| Compound | Space group | Functional | Bulk modulus K [GPa] |
|---|---|---|---|
| monoclinic La2AgP2O | C2/m | r²SCAN | 84 |